pair of neutral C and Cr atoms in vacuum, vs. E_cm, classical scattering on the repulsive part of V(r), lowest state found by scalar-relativistic MP2 (remark: not checked against measurements) -> σ_m at 100 eV 1.83 Å², σ_m at 300 eV 1.07 Å², σ_m at 1000 eV 0.482 Å², σ_m at 3000 eV 0.194 Å²
layered hexagonal (held flat) Al0.67Sc0.33N with Ca on 12.5% of the cation sites and compensating vacancies on 4.17% of the N sites, stress-free, one quasi-random Al26Sc16Ca6N46 cell by DFT-r2SCAN (remark: not checked against measurements) -> unit-cell dimension a 3.521 angstrom, c 4.390 angstrom